Simulation summary

compound & space group & system & method & result \\
\hline
ordered Sn$_{0.0625}$Ge$_{0.0625}$Si$_{0.875}$ & P$\bar{4}$2m, tetragonal & biaxially strained by +1.6% in the (001) plane & PET-OMat-S (machine-learned potential) & E(ε) − E(0) 4.854 meV atom⁻¹; average in-plane stress (tensile positive) 2.228 GPa \\
W$_6$Ta & Fmmm, orthorhombic & biaxially strained by -1% in the (010) plane & SevenNet-l3i5 (machine-learned potential) & E(ε) − E(0) 3.602 meV atom⁻¹; average in-plane stress (tensile positive) -3.541 GPa \\
KSbN$_2$O$_8$ & R$\bar{3}$, rhombohedral & biaxially strained by -1.5% in the (0001) plane & PET-OMat-S (machine-learned potential) & E(ε) − E(0) 2.367 meV atom⁻¹; average in-plane stress (tensile positive) -2.094 GPa \\
zinc-blende GaP & F$\bar{4}$3m, cubic & (001)-plane biaxial strain: +2.4%, cell clamped out of plane & PBE & E(ε) − E(0) 11.93 meV atom⁻¹; average in-plane stress (tensile positive) 3.809 GPa \\
Ga$_2$InN$_3$ & P3m1, trigonal & +2.4% uniaxial deformation along [1$\bar{1}$00] & MACE-MPA-0 (machine-learned potential) & E(ε) − E(0) 4.275 meV atom⁻¹; uniaxial stress σ (positive in tension) 4.352 GPa \\
CoPt3Cu3 & Imm2 & +2.25% biaxial strain in the (001) plane, other dimensions held & SevenNet-l3i5 (machine-learned potential) & E(ε) − E(0) 16.47 meV atom⁻¹; average in-plane stress (tensile positive) 8.131 GPa \\
ordered Ba$_{0.5}$Sr$_{0.5}$TiO$_3$ & P4/mmm, tetragonal & (001)-plane biaxial strain: +3%, cell clamped out of plane & PBEsol & E(ε) − E(0) 26.30 meV atom⁻¹; average in-plane stress (tensile positive) 11.04 GPa \\
AlGa$_5$P$_6$ & Cm, monoclinic & biaxially strained by +2% in the (001) plane & GFN1-xTB (tight binding) & E(ε) − E(0) 8.013 meV atom⁻¹; average in-plane stress (tensile positive) 2.795 GPa \\
Ni$_6$FeMn & Fm$\bar{3}$m, cubic & biaxially strained by -2.25% in the (001) plane & MACE-MPA-0 (machine-learned potential) & E(ε) − E(0) 11.91 meV atom⁻¹; average in-plane stress (tensile positive) -7.903 GPa \\
ordered In$_{0.5}$Ga$_{0.5}$P$_{0.5}$As$_{0.5}$ & Pmm2, orthorhombic & biaxially strained by -0.75% in the (001) plane & MACE-MPA-0+D3(BJ) (machine-learned potential) & E(ε) − E(0) 0.672 meV atom⁻¹; average in-plane stress (tensile positive) -0.599 GPa \\
Bi$_2$Te$_2$Se & R$\bar{3}$m, rhombohedral & biaxially strained by -4.5% in the (0001) plane & SevenNet-0+D3(BJ) (machine-learned potential) & E(ε) − E(0) 21.29 meV atom⁻¹; average in-plane stress (tensile positive) -2.428 GPa \\
CdS & P3m1 & -3% biaxial strain in the (0001) plane & Stillinger-Weber (force field) & E(ε) − E(0) 20.39 meV atom⁻¹; average in-plane stress (tensile positive) -4.575 GPa \\